Calculated properties

V4ZnC2S [P-6m2]
functional: r²SCAN
incompressibility: 180 GPa

KSmS2 (potassium samarium sulfide) [R-3m]
functional: r²SCAN+rVV10
incompressibility: 47 GPa

CsInSe2 (cesium indium selenide) [C2/c]
functional: r²SCAN+rVV10
hole effective mass along the b axis: 0.96 m_0
hole effective mass along a: 0.96 m_0
effective hole mass along the ab-plane normal: 37 m_0

ScTi2PtN (scandium titanium platinum nitride) [I4/mcm]
functional: r²SCAN
mean Bader atomic volume of scandium: 9.8 Å³
mean Bader atomic volume of titanium: 10.2 Å³
mean Bader atomic volume of platinum: 29.9 Å³
mean Bader atomic volume of nitrogen: 12.1 Å³

KPtPaTe3 (potassium platinum protactinium telluride) [Cmcm]
functional: r²SCAN+rVV10
mean atomic volume: 30 Å³ per atom

Ni-Rh-Ga compound Ni4RhGa5 [P4/mmm]
functional: r²SCAN
ħω_p (intraband, unscreened): 5.85 eV
smallest eigenvalue of the unscreened plasma frequency tensor: 5.30 eV
energy of the lowest plasmon mode: 18.46 eV
absorptance averaged over the solar spectrum in the opaque limit: 40 %
luminous transmittance T_lum for a 10 nm thin film: 36 %
energy width ΔE of the hyperbolic window: 0.00 eV

C12H10N4O2 [C2/c]
functional: r²SCAN+rVV10
mh* normal to the bc plane: 5.6 m_0
hole effective mass along the b axis: 5.9 m_0
hole effective mass along [001]: 42 m_0

BaIr2Si2 [P21/c]
functional: r²SCAN
mean Bader effective charge QB of Ba: 1.34 e
mean Bader effective charge QB of Ir: -1.85 e
mean Bader effective charge QB of Si: 1.18 e

Y-Zr-Ru compound YZrRu [P-62m]
functional: r²SCAN
mean atomic volume: 22 Å³ per atom

Ti-Ni-Pt-Sn compound Ti2NiPtSn2 [Pm]
functional: r²SCAN
linear pressure coefficient of Eg: 0.1 meV/GPa
calculated hydrostatic deformation potential of the gap (dE_g/dlnV): -0.02 eV
calculated dE_g^dir/d ln V: -0.33 eV
K: 143 GPa

Co-Ni-Ir compound Co2Ni5Ir [Immm]
functional: r²SCAN
Co 3d orbital occupancy per atom: 7.7
normalized first moment of the occupied Co 3d projected density of states about EF: -3.03 eV
Ni 3d orbital occupancy per atom: 8.8
normalized first moment of the occupied Ni 3d projected density of states about EF: -2.36 eV
Ir 5d orbital occupancy per atom: 8.0
normalized first moment of the occupied Ir 5d projected density of states about EF: -3.66 eV

Y-Pd-Al compound YPd5Al [P4/mmm]
functional: r²SCAN
imaginary part of the interband dielectric function at 3 eV: 15
imaginary part of the interband dielectric function at 5 eV: 7.1

NaCuCl4 [P21/c]
functional: r²SCAN+rVV10 shifted to the HSE06 gap
long-wavelength refractive index: 2.33
ε∞: 5.45
refractive index at a wavelength of 589 nm: 3.20
static electronic birefringence: 0.698
birefringence at 589 nm: 1.579
energy at which direct absorption first reaches 1 per micrometre: 1.86 eV

Na2AmO2(BO3) [Cmcm]
functional: r²SCAN
E_hull: 5 meV/atom
cohesive energy of the solid: 5.18 eV per atom
calculated density: 5.63 g cm⁻³
heat of formation with spin-orbit effects included: -2.479 eV per atom

PbSnVCl6 (lead tin vanadium chloride) [P-31c]
functional: r²SCAN+U+rVV10
mean Bader effective charge QB of Pb: 1.35 e
mean Bader effective charge QB of Sn: 1.39 e
mean Bader effective charge QB of V: 1.45 e
mean Bader effective charge QB of Cl: -0.70 e

Zr-Ni-Au compound Zr6NiAu2 [P-62m]
functional: r²SCAN
Vzz(Ni): 7.93 ×10²¹ V/m²
EFG asymmetry parameter η at the Ni site: 0.00
absolute value of eQV_zz/h at the nickel nucleus: 31.1 MHz
highest nuclear quadrupole resonance frequency of nickel: 15.5 MHz

Ca2Pt3InSi4 [P-4m2]
functional: r²SCAN
electronic density of states at the Fermi level N(EF): 0.35 per eV per atom

CaRu2C2 [Fddd]
functional: r²SCAN
electronic density of states at the Fermi level N(EF): 0.16 per eV per atom

ThRhP (thorium rhodium phosphide) [P63/mmc]
functional: r²SCAN
electronic density of states at the Fermi level N(EF): 0.33 per eV per atom

C8H20N2O4 [P-1]
functional: r²SCAN+rVV10
stiffness matrix element C45: -0.5 GPa
stiffness matrix element C46: -0.8 GPa
stiffness matrix element C56: 2.6 GPa

LiMnInI4 (lithium manganese indium iodide) [P21/m]
functional: r²SCAN+U+rVV10
mean Bader atomic volume of lithium: 4.3 Å³
mean Bader atomic volume of manganese: 16.1 Å³
mean Bader atomic volume of indium: 32.4 Å³
mean Bader atomic volume of iodine: 50.5 Å³

Mg7Ga2 [P-31m]
functional: r²SCAN
mean Bader atomic volume of magnesium: 16.4 Å³
mean Bader atomic volume of gallium: 36.6 Å³

EuNi5 [P6/mmm]
functional: r²SCAN
remark: metallic, and in good metals electrons carry most of the heat
B/G: 2.14
longitudinal sound velocity: 5.05 km s⁻¹
S-wave velocity VS: 2.71 km s⁻¹
Debye-averaged speed of sound: 3.03 km s⁻¹
T_Debye: 377 K
minimum phonon thermal conductivity: 1.0 W m⁻¹ K⁻¹

MgScGaO4 (magnesium scandium gallium oxide) [Imma]
functional: r²SCAN
electron effective mass along [100]: 0.43 m_0
electron effective mass along [010]: 0.48 m_0
electron effective mass along [001]: 0.49 m_0

Sc-Zn-Al compound ScZnAl [P63/mmc]
functional: r²SCAN
net spin moment: 0.1 Bohr magnetons per atom

Zr4BiAsP2 [P-6m2]
functional: r²SCAN
remark: metallic, and in good metals electrons carry most of the heat
B/G: 1.66
longitudinal sound velocity: 5.59 km s⁻¹
S-wave velocity VS: 3.23 km s⁻¹
Debye-averaged speed of sound: 3.59 km s⁻¹
T_Debye: 389 K
minimum phonon thermal conductivity: 0.89 W m⁻¹ K⁻¹

BaSr3Mo4O12 [P4/nmm]
functional: r²SCAN+U
heat of formation: -2.6 eV per atom

La4As2P [Cmcm]
functional: r²SCAN+rVV10
normalized first moment of the occupied As 4p projected density of states about EF: -2.60 eV
P 3p orbital occupancy per atom: 3.9
normalized first moment of the occupied P 3p projected density of states about EF: -2.69 eV

Sr-Zn-Ga compound Sr2Zn3Ga [Cm]
functional: r²SCAN
stiffness matrix element C44: 25.7 GPa
stiffness matrix element C55: 17.2 GPa
stiffness matrix element C66: 27.8 GPa
stiffness matrix element C15: 2.2 GPa
stiffness matrix element C25: 9.3 GPa
stiffness matrix element C35: -0.9 GPa

Zr-Ni compound ZrNi8 [I4/mmm]
functional: r²SCAN
heat of formation: -0.1 eV per atom

MnPtRhO6 (manganese platinum rhodium oxide) [P-31c]
functional: r²SCAN
Vzz(Mn): 0.24 ×10²¹ V/m²
EFG asymmetry parameter η at the Mn site: 0.00
absolute value of eQV_zz/h at the manganese nucleus: 1.94 MHz
highest nuclear quadrupole resonance frequency of manganese: 0.582 MHz
Vzz(Rh): 6.14 ×10²¹ V/m²
EFG asymmetry parameter η at the Rh site: 0.00

C12H11Cl2MnN5O [Cc]
functional: r²SCAN+rVV10
calculated VBM–CBM gap: 1.2 eV